substitutional Mo on the Co site at the coincidence-site interface of Si-terminated CoSi2(111) and elemental Ru(0001), one solute atom per 0.86 nm², matched at 7:13 surface cells, rotated by 5.2°, Ru strained by 2% and 2% by RPBE (remark: not checked against measurements; an idealized interface, with no sites tried inside the Ru) => segregation energy from its most stable form, off the lattice sites beside an empty Co site, in bulk CoSi2 (negative if bound) (most stable site) -1.59 eV